Compound & Symmetry & System & Functional & Remark & Result \\
\hline
ZnSe & F$\bar{4}$3m, no. 216 & 30° Shockley partial dislocation, Burgers vector 1/6⟨112⟩, line along ⟨110⟩, glide plane (111), core structure: glide set, unreconstructed, dipole array with cores 19 Å apart & HSE06 on r2SCAN geometries & the same calculation in r2SCAN missed its lab check & average excess core energy per unit length of the Se and Zn cores over the most stable r2SCAN structure 0.001 eV/Å \\
electron-impact ion-pair formation of V⁺ and O⁻ from gas-phase VO & - & - & CCSD(T)//ωB97X-D3(BJ) & not checked against measurements; some of this molecule's thresholds have a large triples correction & thermodynamic threshold energy at 0 K 11.96 eV \\
reaction Hf(N(CH3)2)(NH2)* + H* → Hf(NH2)* + HN(CH3)2* on Hf/N-terminated HfN(100) & - & - & harmonic transition-state theory on optB88-vdW//rev-vdW-DF2 & the same calculation in rev-vdW-DF2 missed its lab check on barriers; the program warned about an electronic state; the saddle is only one stage's, and another may be higher; DFT didn't follow the whole path & log10 of the forward rate constant in s⁻¹ at 200 °C, per site at unit coverages -17.1; log10 of the forward rate constant in s⁻¹ at 300 °C, per site at unit coverages -11.8; log10 of the forward rate constant in s⁻¹ at 400 °C, per site at unit coverages -8.1; log10 of the reverse reaction rate per site in s⁻¹ at unit coverages and 300 °C 5.7 \\
amorphous AlOF & - & reaction Al* + 3 F* + 3 HI(g) → Al vacancy + AlI3(g) + 3 HF(g) at a top Al atom (originally bonded to 4 F and 2 O), in a rebuilt form of the surface, 1.39 nm² cell & RPBE//r2SCAN+rVV10 & r2SCAN+rVV10 missed its lab check on which materials etch; one site of one small amorphous model & overall ΔE per removed atom 3.87 eV \\
wurtzite GaN with Zn on 4.17% of the cation sites and O on 4.17% of the anion sites & - & stress-free, one quasi-random Ga46Zn2N46O2 cell & r²SCAN & not checked against measurements & unit-cell edge length a 3.187 Å; lattice constant c 5.188 Å \\
Li2CuP & P63/mmc & r2SCAN structure & HSE06 + Boltzmann transport with a constant relaxation time & the same calculation in r2SCAN missed its lab check on Hall coefficients for a constant mean free path; so anisotropic that a polycrystal's value can lie far from the mean & low-field ordinary Hall constant at 295 K for a field applied along the a direction (positive if hole-like) -66.6 ×10⁻¹⁰ m³/C; ordinary part of the weak-field Hall coefficient at 295 K for H//c (R$_H$ < 0 if electron-like) 13.5 ×10⁻¹⁰ m³/C; ordinary R$_H$ at 295 K (low-field limit, directional average, negative if electron-like) -39.9 ×10⁻¹⁰ m³/C \\
clean Si-Co-Si trilayer-terminated CoSi$_2$(111) & - & Cl atom (in BCl2; bonded to B) of reacted BCl3 (split into BCl2 (on Co and Si) and Cl (on Co and Si)), coverage 0.91 per nm² & r2SCAN on r2SCAN+rVV10 geometries & other products may be lower & net Bader charge of the chlorine atom in the ground state -0.71 e; q$_{Bader}$(Cl) with the core hole (hole charge included) -0.06 e; adsorbate Bader electron gain in the core-hole state (overstates charge transfer) 0.67 \\
C in place of one Si atom 5.4 Å below the Si-terminated C49-TiSi2(021) surface & - & axes a < c < b & r2SCAN+rVV10 on rescaled rev-vdW-DF2 geometries & the same calculation in rev-vdW-DF2 missed its lab check on pure metals; the real surface would probably be partly covered by its own adatoms & ΔE$_f$(C_Si) vs. CH$_4$(g) − 2 H$_2$(g) and solid Si 3.07 eV \\
neutral loss of H from rearranged gaseous RuH$_2$Cl$_2$⁺ yielding the fragment ion RuHCl$_2$⁺ & - & - & ωB97M-V//ωB97X-D3(BJ) & not checked against measurements & fragmentation energy at 0 K 3.14 eV \\
ion-pair production in the gas phase (e + WCl$_3$Br → WCl$_3$⁺ + Br⁻ + e) & - & - & r2SCAN-D4//ωB97X-D3(BJ) & not checked against measurements; a ground state's spin is unsure & thermodynamic threshold energy at 0 K 8.17 eV \\
wz-GaN:Zn,Sn with 8.33% Zn and 8.33% Sn as percentages of all cation sites & - & stress-free, one quasi-random Ga40Zn4Sn4N48 cell & HSE & not checked against measurements & electromechanical coupling coefficient k_t² 2.1 % \\
hexagonal GaN & - & Si on the Ga site, charge +1, C3v symmetry, local vibrational mode: the 4th highest of 5, 2-fold degenerate, in a phonon gap & r²SCAN & its lab check passed, but had no case like this & ²⁸Si→³⁰Si isotope shift of the harmonic frequency for the defect's Si atom -5.7 cm-1 \\